Formula	Symmetry	Theory	Remark	ΔHf [eV atom⁻¹]	observed
alpha-strontium aluminate	-	GAM	-	-2.58	formation enthalpy = -2338.9 kJ/mol (α, 298 K)
HfTa₂Al₄	I4/mmm, #139	r2SCAN+SOC	-	-0.37	-
ZnP	P1̄, #2	PET-OMat-S (machine-learned potential)	-	-0.16	-
Rb2LiAgThO4	Cm	LDA	doubtful: it includes the strain energy of another functional's geometry	-2.26	-
ordered PbGe₀.₅Si₄.₅	P3m1, #156	rev-vdW-DF2	-	0.26	-
SrCo₂P₂	P3₂21, #154	r2SCAN+rVV10	-	-0.77	-
ordered Zr₀.₇₅Ti₀.₂₅N	Pmm2, #25	HSE06	doubtful: it includes the strain energy of another functional's geometry	-1.74	-
CaLu₂S₃	P3̄m1, #164	r2SCAN	-	-2.23	-
Hf₂GaC	R3m, #160	HSE06	doubtful: it includes the strain energy of another functional's geometry	-0.83	-
SrSnSSe	Pmm2, #25	PBEsol	-	-1.27	-
NaAlTe₂	P3̄m1, #164	r2SCAN	-	-0.76	-
Bi₄Te₃O₄	Amm2, #38	LAK	doubtful: it includes the strain energy of another functional's geometry	-0.73	-
AgAuSn₄	P4/mmm, #123	GAM	-	0.06	-
HgPb₂Cl₄	C2/m, #12	PBEsol	-	-0.95	-
ordered LiGaS₁.₅Se₀.₅	C2, #5	rMS-RPBEl	-	-0.97	-
BaSr3Bi2O	Immm	r2SCAN+rVV10	-	-1.68	-
ordered Ta₀.₅Nb₀.₅As₁.₂₅P₀.₇₅	P1, #1	SevenNet-0 (machine-learned potential)	-	-0.55	-
HgZnSn2Sb4	I-4	LDA	-	0.05	-
KBa2ReO6	Fm-3m	LDA	doubtful: it includes the strain energy of another functional's geometry	-2.54	-
Fe₂Pt₃	I4/mmm, #139	MACE-MPA-0 (machine-learned potential)	-	-0.22	-
In₂B₃Sb₅	R3m, #160	PBEsol	-	0.39	-
Ag₅Si	P6̄2m, #189	HSE06	-	0.13	-
Y₂ZnPt₃	R3̄m, #166	r2SCAN	-	-1.10	-
HfTiMoCu	F4̄3m, #216	PBEsol	-	-0.09	-
Ti₂Al	P6̄2m, #189	LDA	-	-0.25	-
HfSSe	Pnma	r2SCAN-L	doubtful: it includes the strain energy of another functional's geometry	-1.51	-
SrAuIn₂Ge	I4mm, #107	rev-vdW-DF2	-	-0.48	-
Zn₃S₂Te	I4̄m2, #119	PET-OMat-S (machine-learned potential)	-	-0.65	-
AgBiS	Pnma, #62	PBEsol	-	-0.04	-
KVF2Cl2	P4/mmm	r2SCAN-L	-	-2.44	-
SrPd₂P₄	I4/mmm, #139	r2SCAN-L	-	-0.62	-
YNi₂Ge	P6₃/mmc, #194	PBEsol	-	-0.64	-